tetragonal beryllia (space group P4_2/mnm), substitutional Ga on the Be site (Ga(Be)), 1 in 16 / r2SCAN meta-GGA / total spin magnetic moment of the cell 1 Bohr magnetons / maximum local spin moment 0.334 Bohr magnetons
orthorhombic HfTiSi4 (space group Amm2), neutral Hf-site vacancy (V(Hf)), 30-atom cell / DFT (PBE) / average DOS within approximately ±0.4 eV of the Fermi level 0.260 states/eV per atom
cubic Mg3ZnSe4 (space group Pm-3m) / DFT (PBEsol) / shear modulus (VRH average) 42.59 GPa / modulus of elasticity (Hill average) 106.0 GPa / C11 129.2 GPa / C12 38.92 GPa / C44 40.97 GPa
rhombohedral GeSb2Se4 (space group R3m), two-dimensional crystal, 1 layer / r²SCAN+rVV10 (remark: doubtful) / CBM depth below vacuum 4.7 eV
orthorhombic ZrPtSi2(100) (space group Pmn2_1), 4.1 Å film / MACE-MPA-0 (machine-learned potential) / surface energy σ 1.2 J m⁻²
2H-tungsten telluride (space group P6_3/mmc), two-dimensional crystal, 3 layers / HSE06@PBE / ionization potential 4.6 eV
trigonal Mg3SSeTe(11-20) (space group P3m1), 8.5 Å film / r2SCAN meta-GGA / CBM depth below vacuum 3.1 eV
monoclinic GaAl3PAs3 (space group Pm), neutral As-site vacancy (V(As)) (next to 3 Al and 1 Ga), 32-atom cell / DFT (PBEsol) / mean radial shift ⟨Δr⟩ of the defect's first neighbours (negative if inward) -0.313 Å / largest displacement of a host atom 0.387 Å
FeNi6 (space group C2/m), (100) surface, 8.2 Å film / DFT (PBE) / computed Eg 0.0 eV
trigonal WSSe (space group P-3m1), substitutional As on the S site (As(S)), under +1.5% of biaxial strain in the (0001) plane (on the ordered crystal's own axes), 1 in 8 / rev-vdW-DF2 / substitution energy E_sub 2.2 eV
Ca2HfSnO6 (space group P21/c) / DFT-LDA / electron effective mass m* 0.66 m0
tetragonal ZrCuSi2 (space group P4/nmm), neutral Si-site vacancy (V(Si)) (4-fold site), 32-atom cell, from the pure elements / PET-OMAD-S (machine-learned potential) / E_f 2.2 eV
orthorhombic InAl3Sb4 (space group Pmm2) / MACE-MPA-0 (machine-learned potential) / bulk modulus K 49 GPa
3C-silicon carbide, neutral interstitial H (H(i)), 32-atom cell, C-rich / DFT (PBE) / E_f 2.7 eV
trigonal Mg2Zn2SSe3 (space group P3m1), substitutional N on the S site (N(S)), 1 in 4 / SevenNet-l3i5 (machine-learned potential) / substitution energy E_sub 2.7 eV
tetragonal Pt3Fe (space group P4/mmm), substitutional Co on the Fe site (Co(Fe)), 1 in 8 / DFT-LDA / unit-cell parameter a 3.837 Å / lattice constant c 3.805 Å / average bond length at the dopant site (12 nearest neighbors) 2.704 Å / per-atom volume change ΔV/V0 -0.244 %